[r²SCAN] NaTiSi₂O₆ pyroxene (110) [C2/c, No. 15]: r2SCAN molecular adsorption energy of CH₄ = -0.15 eV
[r²SCAN] NiV₂Te₂O₁₀ (110) [P1̄, No. 2]: r2SCAN molecular adsorption energy of CH₄ = -0.10 eV